formula & symmetry & case & functional & mean distance to the nearest neighbour [Å] & distance between the film's outermost nuclei [Å] & shortest distance between two atoms [Å] \\
\hline
(0 1 0) Ge$_{2}$BiSbTe$_{5}$ surface & Cm & 9.1 Å film & DFT (PBEsol) & 2.804 & 6.681 & 2.686 \\
TiTaAl4 & Amm2 & (010) surface, 3.9 Å film & DFT (LDA) & 2.707 & 2.094 & 2.608 \\
HfTa$_{2}$Si$_{6}$ (hafnium tantalum silicide) & C222 & (0 0 1)-oriented surface, 19.9 Å film & DFT (r2SCAN) & 2.583 & 17.85 & 2.549 \\
PtNiAl2 & Pmmm & (110) surface, 10.6 Å film & DFT (PBE) & 2.516 & 8.623 & 2.418 \\
(11-20) ordered Cd$_{0.5}$Zn$_{0.5}$Se surface & P3m1 & 6.3 Å film & DFT (PBE) & 2.487 & 4.690 & 2.404 \\
TiNbO$_{4}$ (titanium niobium oxide) & Cmmm & (0 1 0)-oriented surface, 6.8 Å film & DFT (PBEsol) & 1.907 & 6.187 & 1.857 \\
(1 0 0) In$_{3}$PAs$_{2}$ surface & I-4m2 & 4.3 Å film & DFT (r2SCAN) & 2.542 & 3.412 & 2.478 \\
(11-20) GeC surface & R-3m & 4.9 Å film & DFT (PBE) & 1.709 & 3.675 & 1.331 \\
SrSnP & P4/nmm & (100) surface, 4.3 Å film & DFT (PBEsol) & 2.588 & 2.068 & 2.438 \\
TlBiSSe & C2/m & (100) surface, 15.1 Å film & DFT (PBE) & 2.912 & 14.35 & 2.810 \\
(1 1 0) PtNiGeSi surface & P4mm & 4.7 Å film & DFT (PBEsol) & 2.413 & 2.572 & 2.372 \\
(1 1 1) L12 Fe$_{3}$Ga surface & - & 4.2 Å film & DFT (PBEsol) & 2.414 & 2.650 & 2.360 \\